First-principles data

## WCl2F3 in Cm, monoclinic
r2SCAN+U+rVV10 results
ΔEf: -1.9 eV atom⁻¹

## CsMo2F7 in P4/mmm
DFT (r2SCAN) results
ΔEf: -2.7 eV atom⁻¹

## MgAl2ZrN4 in I-4, tetragonal
DFT (r2SCAN) results
ΔEf: -1.5 eV atom⁻¹

## LiCuFe4O8 in R3m, rhombohedral
DFT (r2SCAN) results
ΔEf: -1.5 eV atom⁻¹

## Pb2MgTeO6 in C2/m, monoclinic
DFT (r2SCAN) results
ΔEf: -1.6 eV atom⁻¹

## La2Mn2I in P4/mbm, tetragonal
DFT-PBE results
ΔEf: 0.1 eV atom⁻¹

## Th2O2NH in P-4m2, tetragonal
DFT (r2SCAN) results
ΔEf: -2.8 eV atom⁻¹

## Ba2TiOF6 in Cc, monoclinic
hybrid DFT (HSE06) results
ΔEf: -3.8 eV atom⁻¹